compound	space group	system	functional	DOS near E<sub>F</sub> (about ±0.2 eV) [states/eV per atom]
Zr2Ru3PdSi3	Amm2	-	WC	0.685
YB<sub>6</sub>	Pm-3m	(110) facet, 11.5 Å slab	GGA-PBEsol	0.209